Calculated properties

[DFT-PBE] BaRhAsF [P4/nmm]: theoretical density = 6.60 g/cm3, E_compound − E_competing phases = 8 meV/atom, cohesive energy = 4.90 eV per atom, electronic density of states at the Fermi level N(EF) = 0.74 per eV per atom
[rev-vdW-DF2] SO3Cl2 [P21]: theoretical density = 2.05 g/cm3, E_compound − E_competing phases = 114 meV/atom
[DFT (r2SCAN)] K3InBr3Cl [Pm-3m]: theoretical density = 3.01 g/cm3, E_compound − E_competing phases = 18 meV/atom, cohesive energy = 3.01 eV per atom
[DFT (r2SCAN)] Fe2NiPt intermetallic [P4/mmm]: theoretical density = 12.04 g/cm3, E_compound − E_competing phases = -14 meV/atom, cohesive energy = 5.16 eV per atom, electronic density of states at the Fermi level N(EF) = 0.63 per eV per atom
[DFT (r2SCAN)] technetium hydride (TcH2) [Fm-3m]: theoretical density = 8.24 g/cm3, E_compound − E_competing phases = 211 meV/atom, cohesive energy = 3.48 eV per atom, electronic density of states at the Fermi level N(EF) = 0.44 per eV per atom
[DFT-PBE] tantalum osmium boride (Ta7Os2B4) [Immm]: theoretical density = 16.11 g/cm3, E_compound − E_competing phases = 48 meV/atom, cohesive energy = 8.18 eV per atom, electronic density of states at the Fermi level N(EF) = 0.54 per eV per atom
[DFT (r2SCAN)] copper arsenide (Cu2As) [P4/nmm]: theoretical density = 8.00 g/cm3, E_compound − E_competing phases = 14 meV/atom, cohesive energy = 3.54 eV per atom, electronic density of states at the Fermi level N(EF) = 0.323 per eV per atom
[DFT (r2SCAN)] Mg3AlBN4 [P2/m]: theoretical density = 2.62 g/cm3, E_compound − E_competing phases = 9 meV/atom, cohesive energy = 4.96 eV per atom [observed: Mg3AlBN4 (rhombohedral): density = 2.58 g/cm³ (X-ray density)]
[DFT (r2SCAN)] zirconium hydride (ZrH3) [Pm-3n]: theoretical density = 5.48 g/cm3, E_compound − E_competing phases = 72 meV/atom, cohesive energy = 3.57 eV per atom, electronic density of states at the Fermi level N(EF) = 0.21 per eV per atom
[DFT (r2SCAN)] RbBiF6 [R-3]: theoretical density = 5.07 g/cm3, E_compound − E_competing phases = -88 meV/atom, cohesive energy = 3.44 eV per atom
[r2SCAN+U] potassium iron oxide (K13Fe4O17) [P-1]: theoretical density = 2.79 g/cm3, E_compound − E_competing phases = 30 meV/atom
[r2SCAN+rVV10] cesium potassium selenide (CsKSe) [Pnma]: theoretical density = 3.70 g/cm3, cohesive energy = 2.81 eV per atom
[DFT (r2SCAN)] K3TlO3 [P21/c]: theoretical density = 4.44 g/cm3, cohesive energy = 3.12 eV per atom
[DFT-PBE] Ag5PS4Cl2 [Amm2]: theoretical density = 4.80 g/cm3, E_compound − E_competing phases = -6 meV/atom, cohesive energy = 2.89 eV per atom
[DFT (r2SCAN)] Li5Mn2CoP2H4 [Fmmm]: theoretical density = 2.70 g/cm3, E_compound − E_competing phases = 129 meV/atom, cohesive energy = 2.95 eV per atom, electronic density of states at the Fermi level N(EF) = 0.06 per eV per atom
[r2SCAN+rVV10] Mg3(O2)4 [R-3m]: theoretical density = 2.82 g/cm3, E_compound − E_competing phases = 246 meV/atom, cohesive energy = 4.00 eV per atom
[r2SCAN+U] cobalt platinum oxide (CoPtO3) [Fdd2]: theoretical density = 8.48 g/cm3, E_compound − E_competing phases = 153 meV/atom
[DFT-PBE] NpPd2Cd3 intermetallic [P6/mmm]: theoretical density = 10.14 g/cm3, E_compound − E_competing phases = 152 meV/atom, cohesive energy = 2.61 eV per atom, electronic density of states at the Fermi level N(EF) = 0.91 per eV per atom
[DFT (r2SCAN)] manganese oxide (Mn3O4) [Cmcm]: theoretical density = 5.51 g/cm3, E_compound − E_competing phases = 80 meV/atom, cohesive energy = 5.01 eV per atom, electronic density of states at the Fermi level N(EF) = 0.29 per eV per atom [observed: Mn3O4 (hausmannite (alpha), I41/amd): density = 4.84 g/cm³; Mn3O4 (rhombic): cohesive energy = 4.7658 eV per atom (0 K)]
[optB86b-vdW] TaI4Br [C2/m]: theoretical density = 5.64 g/cm3, E_compound − E_competing phases = 17 meV/atom
[r2SCAN+U] potassium vanadium fluoride (K2VF6) [C2/m]: theoretical density = 3.17 g/cm3, E_compound − E_competing phases = -83 meV/atom
[DFT-PBE] uranium boride (UB6) [Pm-3m]: theoretical density = 7.48 g/cm3, E_compound − E_competing phases = 109 meV/atom, cohesive energy = 6.54 eV per atom, electronic density of states at the Fermi level N(EF) = 0.38 per eV per atom
[DFT (r2SCAN)] WCoSi [P4122], no spin: theoretical density = 12.48 g/cm3, cohesive energy = 6.11 eV per atom, electronic density of states at the Fermi level N(EF) = 0.739 per eV per atom
[r2SCAN+U] cesium nickel oxide (CsNiO2) [Cmce]: theoretical density = 4.53 g/cm3, E_compound − E_competing phases = 50 meV/atom